Calculated properties

- Cd4Te2SeS (I-42m), (103) face: r²SCAN+rVV10 surface energy 0.6 J/m2
- AgBiOSe (P4/nmm), (111) face: r2SCAN surface energy 0.5 J/m2
- AgCuHgSiS4 (Pc), (230) face: r2SCAN (remark: perhaps lowered by a distortion) surface energy 0.3 J/m2
- orthorhombic sodium metatantalate (Pnma), (010) face: r2SCAN surface energy 1.2 J/m2